Computed values

HfSH2 in R-3m; PET-OMAD-S+D3(BJ) (machine-learned potential); lowest zone-centre optic mode frequency (negative when imaginary): 55.87 cm⁻¹